1. third intermediate (INT3) in the aqueous cleavage of the Si-N bond of Si(NH2)2(OH)-NHSiH3, a silicon nitride cluster model, by the HF2⁻ anion, 1 further explicit water, etchant at 1 mol/L, associative path; at this point: adduct: ωB97M-V/SMD//B3LYP-D4 Wiberg bond index of the Si–N bond to the leaving group 0.42, charge of the central Si in Knizia's intrinsic atomic orbital scheme 1.78 e, leaving-nitrogen IAO charge -0.96 e, new-bond Si–F Wiberg index 0.54
2. hafnium dioxide (HfO2) (space group Pca21), indium-for-hafnium substitution (In_{Hf}), charge -2, spin 1/2, about C1 symmetry, nucleus: O with 3 Hf at 2.08 to 2.17 Å, 2.53 Å from the atom with the most spin: r2SCAN on HSE06 geometries (remark: this charge is never the stable one; the electron may be partly the host's own; the sign means little, as η is near 1) e²qQ/h for ¹⁷O -1.33 MHz
3. amorphous-phase Ga2O3, O atom (bonded to 3 Ga; 3.03 Å from the defect) at interstitial H (charge -1; as H on metal; nearest metals Ga at 1.5 Å, Ga at 2.5 Å, Ga at 2.8 Å, Ga at 3.0 Å and Ga at 3.2 Å): DFT (r2SCAN) (remark: not checked against measurements; a learned potential made the glass; usually not the lowest form at this charge; includes a lasting rearrangement of the glass; without the cell's charged background, about 0.2 eV higher per unit of positive charge; with the core hole its sign may differ) O 1s binding energy shift without final-state effects, relative to the O average in the defect-free film 0.15 eV, O 1s binding energy shift in the initial-state approximation, relative to the same atom without the defect -0.24 eV
4. α-cristobalite SiO2(101) surface with 4.9 single silanol groups per nm², Ta atom (in C6H18N3Ta; bonded to 3 N, and to O of the surface) of the adsorbed product of the step O-Ta(NMe2)4* + H → O-Ta(NMe2)3* + HNMe2 (earlier: Ta(NMe2)5 binds at O-H and loses NMe2 as HNMe2), at a coverage of 0.61/nm²: PBEsol ΔSCF on r2SCAN+rVV10 geometries (remark: its lab check passed, but had no case like this; its calibration, in a metal, may not carry over; the product may have lower forms; about the mean of a spin-split line; less sure for a transition metal in a compound) EB(Ta 4f7/2) (adsorbate-free surface E_vac = 0, calibrated to one experimental line) 29.36 eV